Computed values

a Si vacancy with added H near the interface of Si4O5N2 on Si(001) (in the silicon, 3.4 Å away from interface 1) was studied in HSE06 (remark: one site in one model; a nearby site is lower; a lower state of another sort isn't counted; a broken-symmetry spin state; not checked against measurements), where its binding energy relative to interstitial H at a depth of 5.5 Å in the Si (positive if bound) with the Fermi level at Si midgap equals 2.29 eV.